Simulation summary

La2Pt3NiIn2(11-20) slab in P3m1, 9.1 Å thick film by HISS → density of states within about 0.2 eV of the Fermi energy 0.402 states/eV per atom
Ti2V2CN3 in R-3m, (11-20) surface, 7.4 Å film by LDA → density of states within about 0.2 eV of the Fermi energy 0.588 states/eV per atom